Calculated properties

With r²SCAN, we obtain for Ru3ZnGaAl (space group #99) a shear modulus G of 101 GPa and an E-modulus of 262 GPa.

With r2SCAN+rVV10 with HSE06 band edges, we obtain for Fm-3m LiCl(100)/P4_2/mnm GeO2(100) a valence-band edge of LiCl above that of GeO2 of 1.80 eV and a conduction-band edge of LiCl above that of GeO2 of 5.95 eV.

With r²SCAN, we obtain for Pa2HfSiN2 (space group #141) a K0 of 200 GPa.

With r2SCAN+rVV10, we obtain for Fm-3m MgO(100) on a R-3m CuCrO2(1-102) substrate a separation work of 1.88 J/m², a minimum interfacial distance of 1.98 angstrom and a potential step due to the interface dipole of -1.36 eV.

Calculations on Fm-3m Au(100) on a Pm-3m BaZrO3(100) substrate with r2SCAN+rVV10 (remark: this method failed a lab check: work of separation) yield a separation work of 1.19 J/m².

With r2SCAN+rVV10 with HSE06 band edges, we obtain for the Fm-3m Al(111)/P6_3mc InN(0001)B contact, fit 4 (remark: this method failed a lab check: a barrier's change between two metals on one substrate) a φBp of 1.52 eV.

Calculations on I4/mmm In(101) on a F-43m BP(111)B substrate, fit 2 with r2SCAN+rVV10 (remark: this method failed a lab check: work of separation) yield a separation work of 1.61 J/m².

With r2SCAN+rVV10 with HSE06 band edges, we obtain for P-3m1 La2O3(0001)/P4_2/mnm TiO2(110), fit 2 a valence-band edge of La2O3 above that of TiO2 of 0.440 eV and a conduction-band edge of La2O3 above that of TiO2 of 2.34 eV.